Hf2TiS2Se4 in C2/m, monoclinic; r2SCAN+D3(BJ); mean distance from Hf to its 6 nearest neighbours: 2.594 Å